Simulation summary

[DFT-HSE06] an O vacancy near the interface of amorphous SiO2 on amorphous InGaZnO4, 0.8 Å into the amorphous InGaZnO4 from interface 1, total charge 0, reaction: among the atoms of the O vacancy + H2, a step that breaks Ga-H, In-O, In-O, In-Si and O-H and forms Ga-H, In-O, In-O and Si-H (remark: one path at one site in one model; a more direct path may be much lower; not checked against measurements): forward barrier = 1.47 eV, reverse barrier = 1.67 eV
[r2SCAN+rVV10] Si dangling bond back-bonded to three C atoms near the SiO2/4H-SiC(11-20) interface, 0.8 Å into the 4H-SiC from interface 1, total charge 0, reaction: Si• + H2 → Si-H + H (remark: one path at one site in one model; the same calculation in HSE06 missed its lab check): forward barrier = 0.66 eV
[HISS] SiO2 on Si(110), Si dangling bond (backed by three Si, a centre of the Pb family) near the interface, 0.9 Å into the Si from interface 1, total charge 0, reaction: Si• + HF → Si-F + H (remark: one path at one site in one model; the released atom ends up bonded, not free; not checked against measurements): forward barrier = 1.20 eV, reverse barrier = 1.29 eV, reaction energy (final less initial state) = -0.09 eV